First-principles data

At the harmonic transition-state theory on r²SCAN+rVV10//rev-vdW-DF2 level, the reaction Cu(P(CH3)3)(Cp)* → Cu(Cp)* + P(CH3)3* on Al-terminated θ-CuAl2(001) precovered with 21.9 Cu per nm² (simulation cell of 1.83 nm² in the surface plane) (remark: the same calculation in rev-vdW-DF2 missed its lab check on clean surfaces' barriers; an adsorbate's ring lies on the surface, and has nearly left its metal; it may split as it lands; the layer has a lower arrangement that the search missed; the layer is metastable; may be too fast, as any rise to the separated fragments isn't counted) shows a log10 of the forward rate coefficient in s⁻¹ at 200 °C of 10.7, a log10 of the forward rate coefficient in s⁻¹ at 300 °C of 11.0 and a log10 of the forward rate coefficient in s⁻¹ at 400 °C of 11.2.
According to harmonic transition-state theory on RPBE//rev-vdW-DF2, the reaction MoCp2Cl2* → MoCp2Cl* + Cl* on Mo(110) precovered with 6.8 Cl per nm² (1.75 nm² cell) (remark: an adsorbed state may be short-lived; no saddle, as the path falls straight to the products; may be too fast, as any rise to the separated fragments isn't counted; the reactant is unbound in this method, so this means little) has a log10 of the forward rate coefficient in s⁻¹ at 200 °C of 11.7, a log10 of the forward rate coefficient in s⁻¹ at 300 °C of 11.8 and a log10 of the forward rate coefficient in s⁻¹ at 400 °C of 11.9.
According to harmonic transition-state theory on r²SCAN+rVV10//rev-vdW-DF2, *MoBr4 + *H → *MoBr3 + *HBr on MoSi2(10-11) (hexagonal, Si-terminated) (remark: the same calculation in rev-vdW-DF2 missed its lab check on barriers; the surface itself rearranges; only an estimate, as no saddle converged; further bonds break past the saddle) has a lg(kf/s⁻¹) at 200 °C, site-normalised, unit coverages of -5.1, a lg(kf/s⁻¹) at 300 °C, site-normalised, unit coverages of -1.7, a lg(kf/s⁻¹) at 400 °C, site-normalised, unit coverages of 0.7 and a base-10 logarithm of the per-site reverse rate constant in s⁻¹ at 300 °C and unit coverages of 7.8.
According to harmonic transition-state theory on RPBE//rev-vdW-DF2, HfI2* dissociation to HfI* + I* on the HfN(100) surface exposing both Hf and N (remark: the saddle has no imaginary mode on a rigid slab) has a log10 of the forward rate coefficient in s⁻¹ at 200 °C of 4.3, a log10 of the forward rate coefficient in s⁻¹ at 300 °C of 5.7, a log10 of the forward rate coefficient in s⁻¹ at 400 °C of 6.7 and a base-10 logarithm of the per-site reverse rate constant in s⁻¹ at 300 °C and unit coverages of 9.8.
According to harmonic transition-state theory on r²SCAN+rVV10//rev-vdW-DF2, the reaction SiHCl3* → SiHCl2* + Cl* on Si-terminated CoSi2(111) precovered with 4.0 (Cp) per nm² (1.49 nm² cell) (remark: the same calculation in rev-vdW-DF2 missed its lab check on clean surfaces' barriers; the layer has a lower arrangement that the search missed; the barrier may be too low, as DFT didn't follow the whole path) has a log10 of the forward rate coefficient in s⁻¹ at 200 °C of -7.1, a log10 of the forward rate coefficient in s⁻¹ at 300 °C of -3.6, a log10 of the forward rate coefficient in s⁻¹ at 400 °C of -1.2 and a log10(sr) at 300 °C, with sr the reactive sticking coefficient without blocking by the layer of -15.9.
At the harmonic transition-state theory on RPBE//rev-vdW-DF2 level, the conversion of surface-bound Al(CH3)3Cl and WO2Cl into surface-bound Al(CH3)2Cl and WO2(CH3)Cl on W(110) (remark: a bond is so stretched that an adsorbate may be little more than its pieces; only an estimate, as no saddle converged) shows a lg(kf/s⁻¹) at 200 °C, site-normalised, unit coverages of -2.4, a lg(kf/s⁻¹) at 300 °C, site-normalised, unit coverages of 0.1 and a lg(kf/s⁻¹) at 400 °C, site-normalised, unit coverages of 1.8.
According to harmonic transition-state theory on r²SCAN+rVV10//rev-vdW-DF2, the reaction CH3CH2I* → C2H5* + I* on Ir(111) precovered with 7.8 Cl per nm² (1.03 nm² cell) (remark: the same calculation in rev-vdW-DF2 missed its lab check on clean surfaces' barriers; the barrier may be too high, as the path starts above the reactants' lowest state; the layer rearranges into a higher form than its reference, and a lower one may exist; the search may have missed a lower arrangement of the layer; a lower path, on which other bonds change too, may exist) has a log10 of the forward rate coefficient in s⁻¹ at 200 °C of -6.3, a log10 of the forward rate coefficient in s⁻¹ at 300 °C of -2.9, a log10 of the forward rate coefficient in s⁻¹ at 400 °C of -0.5 and a log10(sr) at 300 °C, with sr the reactive sticking coefficient without blocking by the layer of -15.0.
According to harmonic transition-state theory on RPBE//rev-vdW-DF2, the reaction CoH(PF3)4* → CoH(PF3)3* + PF3* on Co/Si-terminated CoSi(100) precovered with 20.5 Co per nm² (1.56 nm² cell) (remark: may include the slab's own magnetism; it may split as it lands; the path may rise further; only an estimate, as no saddle converged; may be too fast, as any rise to the separated fragments isn't counted; further bonds break past the saddle; the reactant is unbound in this method, so this means little) has a log10 of the forward rate coefficient in s⁻¹ at 200 °C of 9.8, a log10 of the forward rate coefficient in s⁻¹ at 300 °C of 10.4 and a log10 of the forward rate coefficient in s⁻¹ at 400 °C of 10.8.
At the harmonic transition-state theory on optB88-vdW//rev-vdW-DF2 level, the reaction Ti(CH3)* → Ti* + CH3* on Si/Ti-terminated C54-TiSi2(131) (axes a < b < c) (remark: the same calculation in rev-vdW-DF2 missed its lab check on barriers) shows a log10 of the forward rate coefficient in s⁻¹ at 200 °C of 3.4, a log10 of the forward rate coefficient in s⁻¹ at 300 °C of 5.0, a log10 of the forward rate coefficient in s⁻¹ at 400 °C of 6.1 and a base-10 logarithm of the per-site reverse rate constant in s⁻¹ at 300 °C and unit coverages of 9.7.
At the harmonic transition-state theory on rev-vdW-DF2 level, the elementary step CHCN* + * → CH* + CN* on Al-terminated NiAl(100) (remark: this method missed its lab check on barriers) shows a log10 of the forward rate coefficient in s⁻¹ at 200 °C of -5.3, a log10 of the forward rate coefficient in s⁻¹ at 300 °C of -2.0, a log10 of the forward rate coefficient in s⁻¹ at 400 °C of 0.3 and a base-10 logarithm of the per-site reverse rate constant in s⁻¹ at 300 °C and unit coverages of -1.1.
At the harmonic transition-state theory on optB88-vdW//rev-vdW-DF2 level, the reaction Ru(EtCp)(dmpd)* + O* → Ru(CH3C(CH2)CHC(CH2)CH2)(EtCp)* + OH* on Ru(10-15) (dmpd: 2,4-dimethylpentadienyl) (remark: the same calculation in rev-vdW-DF2 missed its lab check on barriers; the barrier may be far too high, as the path may not begin at the reactant's lowest pose) shows a lg(kf/s⁻¹) at 200 °C, site-normalised, unit coverages of -7.5, a lg(kf/s⁻¹) at 300 °C, site-normalised, unit coverages of -4.2 and a lg(kf/s⁻¹) at 400 °C, site-normalised, unit coverages of -1.8.
According to harmonic transition-state theory on optB88-vdW//rev-vdW-DF2, the reaction MoHCp2* → MoH(Cp)* + (Cp)* on Mo/N-terminated β-Mo2N(001) (remark: the same calculation in rev-vdW-DF2 missed its lab check on barriers; an adsorbate's ring lies on the surface, and has nearly left its metal; no saddle, as the path falls straight to the products) has a log10 of the forward rate coefficient in s⁻¹ at 200 °C of 13.0, a log10 of the forward rate coefficient in s⁻¹ at 300 °C of 13.0 and a log10 of the forward rate coefficient in s⁻¹ at 400 °C of 13.0.
At the harmonic transition-state theory on RPBE//rev-vdW-DF2 level, the reaction Rh(C2H4)2(acac)* → Rh(C2H4)2* + acac* on Rh(211) precovered with 7.9 NH per nm² (1.78 nm² cell, acac: acetylacetonate) (remark: may be too fast, as any rise to the separated fragments isn't counted; the reactant is unbound in this method, so this means little) shows a log10 of the forward rate coefficient in s⁻¹ at 200 °C of -8.2, a log10 of the forward rate coefficient in s⁻¹ at 300 °C of -4.5 and a log10 of the forward rate coefficient in s⁻¹ at 400 °C of -1.9.
At the harmonic transition-state theory on RPBE//rev-vdW-DF2 level, the reaction cyclo[CH(SiCl3)CHCHCHCH]* → cyclo[CH(SiCl2)CHCHCHCH]* + Cl* on Si/Ti-terminated Ti5Si3(0001) (remark: the program warned about an electronic state) shows a log10 of the forward rate coefficient in s⁻¹ at 200 °C of 5.9, a log10 of the forward rate coefficient in s⁻¹ at 300 °C of 7.1, a log10 of the forward rate coefficient in s⁻¹ at 400 °C of 8.0, a base-10 logarithm of the per-site reverse rate constant in s⁻¹ at 300 °C and unit coverages of -11.0 and a log10 of the reaction probability per gas-surface collision at 300 °C of -7.1.
At the harmonic transition-state theory on optB88-vdW//rev-vdW-DF2 level, H transfer to the surface (AlH(CH3)2* → Al(CH3)2* + H*) on the Al-terminated Al3Ta(110) slab with a preadsorbed Ta layer of 17.9 atoms nm⁻² (simulation cell of 1.4 nm² in the surface plane) (remark: the same calculation in rev-vdW-DF2 missed its lab check on clean surfaces' barriers; it may split as it lands) shows a log10 of the forward rate coefficient in s⁻¹ at 200 °C of 11.6, a log10 of the forward rate coefficient in s⁻¹ at 300 °C of 12.0 and a log10 of the forward rate coefficient in s⁻¹ at 400 °C of 12.2.
According to harmonic transition-state theory on optB88-vdW//rev-vdW-DF2, the reaction NiCp(NO)* → Ni(NO)* + (Cp)* on Ni/Si-terminated NiSi(111) precovered with 2.6 H per nm² (simulation cell of 1.16 nm² in the surface plane) (remark: the same calculation in rev-vdW-DF2 missed its lab check on clean surfaces' barriers; DFT didn't follow the whole path; may be too fast, as any rise to the separated fragments isn't counted) has a log10 of the forward rate coefficient in s⁻¹ at 200 °C of 3.1, a log10 of the forward rate coefficient in s⁻¹ at 300 °C of 4.8, a log10 of the forward rate coefficient in s⁻¹ at 400 °C of 6.0 and a log10(sr) at 300 °C, with sr the reactive sticking coefficient without blocking by the layer of 0.0.